Calculated properties

gaseous IrF3Cl, name: chlorotrifluoroiridium by ωB97X-D3(BJ) → maximum Hirshfeld spin population ρ$_s$(F) 0.21, unpaired spin population on chlorine from Hirshfeld analysis 0.31
gas-phase dissociative ionization e⁻ + Zr(MeCp)(OMe) → Zr(MeCp)⁺ + OCH3 + 2 e⁻ by B2GP-PLYP-D3(BJ)//ωB97X-D3(BJ) (remark: not checked against measurements) → thermodynamic threshold (T = 0 K) 10.63 eV